Simulation summary

Ge1 Pt2 Si1 [#26] | DFT (PBE) | DOS within ~0.2 eV of EF 0.233 states/eV per atom